First-principles data

DFT (LDA) gives CsKAgInCl6 (F-43m) a calculated band gap Eg of 0.62 eV.
HSE06@PBE gives a (0 1 0) slab of sodium nitrite (Imm2) (thickness t = 8.2 Å) a calculated band gap Eg of 3.74 eV. As measured, bulk NaNO2 (Imm2) has an optical gap of 3.14 eV (single crystal, 298 K, approximate, optical absorption edge).
HSE06@PBE gives ordered GeS0.5Se0.25Te0.25 (Pm) a calculated band gap Eg of 0.51 eV.
DFT-PBE predicts that a (11-20) slab of CaLi4MgSi2 (R3m) (thickness t = 6.7 Å) has a calculated band gap Eg of 0.17 eV.